Calculated properties

HSE06 gives the Zr_La-N_O associate in A-type La2O3 (charge +3, spin 1/2, on the O site with 4 La at a mean 2.39 Å, about C1 symmetry, nucleus: La with 7 O at 2.32 to 2.75 Å and 1 N at 3.26 Å, 3.26 Å from the atom with the most spin) (remark: the isotropic part lacks core polarization) an A_iso(¹³⁹La) of 12.8 MHz and an anisotropic ¹³⁹La hyperfine coupling constant b (A∥ = a + 2b) of 5.42 MHz.
DD-PBE0 on HSE06 geometries predicts that the H_i-La_Zr associate in zircon-type ZrSiO4 (charge +1, spin 1/2, about C1 symmetry, nucleus: La with 8 O at 2.29 to 2.58 Å, part of the defect, 2.58 Å from the atom with the most spin) (remark: this charge is never the stable one; the isotropic part lacks core polarization) has an A_iso(¹³⁹La) of -6.28 MHz and an anisotropic ¹³⁹La hyperfine coupling constant b (A∥ = a + 2b) of 20.2 MHz.